Calculations on the appearance of Cl⁺ from gaseous GeCl$_2$I under electron impact (co-products: GeClI + 2 e⁻) with ωB97M-V//ωB97X-D3(BJ) (remark: not checked against measurements) yield a thermochemical threshold E$_{th}$(0 K) of 15.06 eV.
With optB88-vdW//rev-vdW-DF2, we obtain for Al(C$_2$H$_5$)$_2$F(a) → Al(C$_2$H$_5$)F(a) + C$_2$H$_5$(a), CoAl(110), Al/Co termination (remark: this method puts whole depositions too far uphill) an energy of reaction with all species adsorbed separately of -0.30 eV.
With rev-vdW-DF2, we obtain for the reaction BHCl* → BH* + Cl* on Cu(111) (remark: this method missed its lab check) an activation energy from the adsorbed reactant of 0.48 eV.
Calculations on the reaction Ru(tmm)(CO)3 → Ru(tmm)(CO)2* + CO (Ru(tmm)(CO)3 = tricarbonyl(trimethylenemethane)ruthenium) at a full inhibitor layer of acetic acid (bound by AcOH + OH* → C2H3O2* + H2O; 4.1 per nm²), less one molecule per cell, on amorphous TiO$_2$ with 4.1 OH/nm² (supercell area 1.46 nm², p$_{gas}$ = 10 Pa) with transition-state theory on r2SCAN+rVV10 (remark: not checked against measurements; from a constrained structure, not a true saddle; one patch of a glass that a learned potential made; with estimated vibrations) yield a log₁₀ of the Arrhenius prefactor for the surface reaction starting from the adsorbed state, in s⁻¹, at 250 °C of 12.7 and a base-10 logarithm of the unimolecular rate constant from the adsorbed state in s⁻¹ at 250 °C of -3.7.
With r2SCAN molecular dynamics, we obtain for the C PKA in SiC (F-43m) (one 27.1 eV recoil event along [0.75 0.4 1] in a 184-atom cell at 0 K, 4-fold coordinated by Si, launched 54° from the vector to a bonded neighbour, initial line of flight passing 1.0 Å from the C atom 2.9 Å ahead) a distance between the recoiling atom and its original site 270.61 fs into the recoil of 5.63 Å.
With r2SCAN on r2SCAN+rVV10 geometries, we obtain for a P atom (bonded to 3 H, and to Al of the surface) of intact adsorbed PH3 on clean AlN(10-10) (adsorbed at a surface density of 1.08 × 10¹⁴ per cm²) a ground-state QTAIM charge of P of 1.34 e, a P Bader charge (core-hole state, incl. hole charge) of 0.13 e and a Bader electrons gained by the adsorbate upon core-hole creation (overestimates the charge transfer) of 0.27.
With r2SCAN-D4//ωB97X-D3(BJ), we obtain for the gas-phase dissociative ionization e⁻ + Hf(SiH3)(OMe)3 → Hf(OMe)3 + SiH3⁺ + 2 e⁻ (remark: not checked against measurements) a thermochemical threshold E$_{th}$(0 K) of 11.06 eV.
Calculations on gaseous SiMe3(OAc) (name: (acetato)trimethylsilane) with r2SCAN-D4//ωB97X-D3(BJ) (remark: not checked against measurements; the ion is at best metastable) yield an adiabatic EA of -0.77 eV and an anion VDE of 1.27 eV.